Computed values

Compound & Symmetry & Case & Theory & Remark & Defect formation energy [eV] \\
\hline
KNaLi$_{2}$Se$_{2}$ & P4mm & neutral Se monovacancy (site 2 of 2), supercell size: 24 atoms, reference: pure elements & GGA-PBE & - & 4.18 \\
GeBi4Te7 & P-3m1 & neutral Ge-on-Bi antisite (site 2 of 2), 36-atom cell, from the pure elements & vdW-DF-cx & doubtful: it includes the strain energy of another functional's geometry & 0.71 \\
ordered In$_{0.25}$Ga$_{0.75}$Se & P3m1 & neutral Se monovacancy (site 4 of 4), supercell size: 32 atoms, reference: pure elements & SevenNet-l3i5+D3(BJ) (machine-learned potential) & - & 1.53 \\
ordered Sc$_{0.5}$Ga$_{0.5}$N & R-3m & neutral antisite N on the Ga sublattice, supercell size: 28 atoms, reference: pure elements & GGA-PBEsol & - & 5.22 \\
NaCrO$_{2}$ & C2/m & neutral antisite Na on the Cr sublattice, supercell size: 32 atoms, reference: pure elements & rSCAN & doubtful: it includes the strain energy of another functional's geometry & 3.62 \\
rock salt PbTe & Fm-3m & neutral O interstitial, supercell of 32 atoms, under lead-rich conditions & MACE-MPA-0 (machine-learned potential) & - & -0.83 \\
HfNbCN & P4/mmm & neutral Hf monovacancy, 32-atom supercell, +1.5% in-plane biaxial strain, (001)-oriented in the ordered crystal's frame, pure-element reservoirs & GGA-PBEsol & - & 4.30 \\
In$_{2}$GaAlO$_{6}$ & P-6m2 & neutral O monovacancy (next to 3 Ga), supercell size: 30 atoms, reference: pure elements & GGA-PBE & - & 4.13 \\
ordered Sn$_{0.1}$Ge$_{0.7}$Si$_{0.2}$ & Cm & neutral antisite Ge on the Sn sublattice, supercell size: 40 atoms, reference: pure elements & SCAN & doubtful: it includes the strain energy of another functional's geometry & -0.43 \\
TaMoS$_{2}$Se$_{2}$ & P-6m2 & neutral Se monovacancy, supercell size: 24 atoms, reference: pure elements & PBE+D3(BJ) & - & 2.54 \\
Sc3AlN & Pm-3m & neutral Al-on-N antisite, 40-atom cell, from the pure elements & GGA-PBEsol & - & 9.53 \\
TiS & P-6m2 & neutral antisite Ti on the S sublattice, supercell of 36 atoms, under titanium-rich conditions & r²SCAN & - & 3.09 \\
TaWC2 & Pmm2 & neutral Ta vacancy, 32-atom cell, from the pure elements & GGA-PBE & - & 4.94 \\
aktashite (Cu$_{6}$Hg$_{3}$As$_{4}$S$_{12}$) & - & neutral As monovacancy (site 2 of 2), supercell size: 25 atoms, reference: pure elements & PET-MAD-S 1.6 (machine-learned potential) & - & 1.65 \\
HfNb$_{3}$O$_{8}$ & R-3m & neutral Nb monovacancy (site 2 of 2), supercell size: 36 atoms, reference: pure elements & RPBE & doubtful: it includes the strain energy of another functional's geometry & -0.39 \\
YSc$_{2}$In$_{2}$N$_{5}$ & R3m & neutral antisite Y on the In sublattice (site 1 of 2), supercell size: 30 atoms, reference: pure elements & GGA-PBEsol & doubtful: it includes the strain energy of another functional's geometry & -3.93 \\
ZrN & P6$_{3}$/mmc & neutral N monovacancy, supercell of 36 atoms, under zirconium-rich conditions & PET-OMAD-S (machine-learned potential) & - & -0.57 \\
PdTe$_{2}$ & Pa-3 & neutral Te monovacancy, supercell of 24 atoms, under tellurium-rich conditions & r²SCAN & doubtful: it includes the strain energy of another functional's geometry & 1.44 \\
AgBiS$_{2}$ & R-3m & neutral native Ag interstitial, supercell size: 28 atoms, reference: pure elements & PET-OMat-S (machine-learned potential) & - & 1.16 \\
YScInN$_{3}$ & P3m1 & neutral antisite Sc on the In sublattice, supercell size: 24 atoms, reference: pure elements & PET-OMat-S (machine-learned potential) & - & -4.23 \\
ordered Ga$_{0.5}$Al$_{1.5}$O$_{3}$ & R3 & neutral O monovacancy (site 1 of 2), supercell size: 40 atoms, reference: pure elements & GGA-PBE & doubtful: it includes the strain energy of another functional's geometry & 5.18 \\
BaAl$_{4}$ & I4/mmm & neutral native Al interstitial, supercell of 25 atoms, under barium-rich conditions & PBE+D4 & doubtful: it includes the strain energy of another functional's geometry & 2.99 \\
Ta2TiC3 & I4/mmm & neutral Ti vacancy, 30-atom cell, from the pure elements & GGA-PBEsol & - & 6.06 \\
PbGeO$_{4}$ & Pmn2$_{1}$ & neutral Pb monovacancy, supercell size: 24 atoms, reference: pure elements & PET-OMat-S (machine-learned potential) & - & 7.92 \\